Calculations on a (10$\bar{1}$0)-oriented Ti$_{5}$Zr surface (space group P$\bar{6}$2m, No. 189) (17.7 Å thick) with DFT-r2SCAN yield an average nearest-neighbor distance ⟨d$_{NN}$⟩ of 2.873 Å, a film thickness (nucleus to nucleus) of 16.28 Å and a shortest nearest-neighbor distance of 2.810 Å.

Calculations on a (100)-oriented Cu$_{2}$LuSi$_{2}$ surface (space group I4/mmm, No. 139) (5.8 Å thick) with DFT-r2SCAN yield an average nearest-neighbor distance ⟨d$_{NN}$⟩ of 2.445 Å, a film thickness (nucleus to nucleus) of 4.214 Å and a shortest nearest-neighbor distance of 2.304 Å.

With DFT-PBEsol, we obtain for a (010)-oriented Bi$_{3}$ScSe$_{6}$ surface (space group P2$_{1}$/m, No. 11) (6.0 Å thick) an average nearest-neighbor distance ⟨d$_{NN}$⟩ of 2.631 Å, a film thickness (nucleus to nucleus) of 6.403 Å and a shortest nearest-neighbor distance of 2.429 Å.

Calculations on a (100)-oriented Al$_{2}$LaNiRh surface (space group P4/nmm, No. 129) (4.3 Å thick) with DFT-r2SCAN yield an average nearest-neighbor distance ⟨d$_{NN}$⟩ of 2.461 Å, a film thickness (nucleus to nucleus) of 3.525 Å and a shortest nearest-neighbor distance of 2.383 Å.

Calculations on a sheet of ZrTi3Te8 (space group R-3m) (3 layers) with r2SCAN+D3(BJ) yield an average nearest-neighbor distance ⟨d$_{NN}$⟩ of 2.787 Å, a thickness d from the bottommost to the topmost atom of 17.31 Å and an average spacing between neighboring layers of 6.907 Å.

With DFT-r2SCAN, we obtain for a (001)-oriented GePtTe surface (space group P2$_{1}$3, No. 198) (6.3 Å thick) an average nearest-neighbor distance ⟨d$_{NN}$⟩ of 2.467 Å, a film thickness (nucleus to nucleus) of 4.779 Å and a shortest nearest-neighbor distance of 2.365 Å.

With DFT-r2SCAN, we obtain for a (010)-oriented AuMgSr surface (space group Pnma, No. 62) (4.5 Å thick) an average nearest-neighbor distance ⟨d$_{NN}$⟩ of 2.827 Å, a film thickness (nucleus to nucleus) of 3.308 Å and a shortest nearest-neighbor distance of 2.696 Å.

With DFT-HSE06, we obtain for a (100)-oriented HgMgSe$_{2}$ surface (space group Pna2$_{1}$, No. 33) (14.8 Å thick) an average nearest-neighbor distance ⟨d$_{NN}$⟩ of 2.560 Å, a film thickness (nucleus to nucleus) of 12.91 Å and a shortest nearest-neighbor distance of 2.470 Å.

Calculations on a (100)-oriented MoPd$_{7}$ surface (space group I4/mmm, No. 139) (7.8 Å thick) with DFT-r2SCAN yield an average nearest-neighbor distance ⟨d$_{NN}$⟩ of 2.636 Å, a film thickness (nucleus to nucleus) of 6.151 Å and a shortest nearest-neighbor distance of 2.544 Å.

With DFT-r2SCAN, we obtain for the (11-20) surface of Sc2In2S (space group R-3m) (7.0 Å film) an average nearest-neighbor distance ⟨d$_{NN}$⟩ of 2.625 Å, a film thickness (nucleus to nucleus) of 5.763 Å and a shortest nearest-neighbor distance of 2.472 Å.

Calculations on a (100)-oriented Al$_{6}$P$_{5}$Sb surface (space group C2, No. 5) (11.8 Å thick) with DFT-HSE06 yield an average nearest-neighbor distance ⟨d$_{NN}$⟩ of 2.370 Å, a film thickness (nucleus to nucleus) of 10.23 Å and a shortest nearest-neighbor distance of 2.327 Å.

Calculations on a (101) film of NiTi$_{2}$ (approximately 14 Å thick, {310} in cubic notation, with zirconium replacing the outermost titanium) with DFT-PBEsol yield an average nearest-neighbor distance ⟨d$_{NN}$⟩ of 2.565 Å, a thickness d from the bottommost to the topmost atom of 13.42 Å and a nearest-neighbour distance from a substitution site to the rest of the slab of 2.678 Å.

Calculations on a (11$\bar{2}$0)-oriented BaCuGaPd surface (space group R3m, No. 160) (6.6 Å thick) with DFT-r2SCAN yield an average nearest-neighbor distance ⟨d$_{NN}$⟩ of 2.647 Å, a film thickness (nucleus to nucleus) of 5.076 Å and a shortest nearest-neighbor distance of 2.450 Å.

Calculations on a (100)-oriented Ag$_{2}$LaPd$_{5}$ surface (space group I4/mmm, No. 139) (10.4 Å thick) with DFT-r2SCAN yield an average nearest-neighbor distance ⟨d$_{NN}$⟩ of 2.793 Å, a film thickness (nucleus to nucleus) of 8.680 Å and a shortest nearest-neighbor distance of 2.713 Å.

Calculations on the (101) surface of ScTi4Ir5 (space group P4/mmm) (8.7 Å film) with DFT-r2SCAN yield an average nearest-neighbor distance ⟨d$_{NN}$⟩ of 2.575 Å, a film thickness (nucleus to nucleus) of 8.068 Å and a shortest nearest-neighbor distance of 2.490 Å.

With DFT-r2SCAN, we obtain for a (100)-oriented CuMg$_{3}$Pd surface (space group Cmcm, No. 63) (4.5 Å thick) an average nearest-neighbor distance ⟨d$_{NN}$⟩ of 2.604 Å, a film thickness (nucleus to nucleus) of 2.868 Å and a shortest nearest-neighbor distance of 2.583 Å.